Calculated properties

Crystal & Space group & Case & Theory & Calculated offset of the absorption edge above E$_g$ [eV] & n at 589 nm & Δn(589 nm) \\
\hline
orthorhombic LaScSe$_3$ & Pnma & gap: HSE06, wavelength: 589, thickness: 500 & an independent-particle absorption spectrum (r²SCAN, shifted to HSE06's gap) & 0.18 & 3.09 & 0.120 \\